| formula | case | theory | remark | electric quadrupole coupling constant C_Q of the O-17 nucleus [MHz] |
|---|---|---|---|---|
| amorphous InGaZnO4 of low density (4.75 g/cm³) | O atom (bonded to 2 In and 1 Zn; 2.17 Å from the defect) at an O vacancy (charge +2; the missing O was bonded to 3 In and 1 Ga; nearest metals In at 2.0 Å, Ga at 2.2 Å, In at 2.4 Å, In at 2.8 Å and Zn at 3.5 Å) | LAK on r²SCAN geometries | such values missed their lab check; a learned potential made the glass | 4.22 |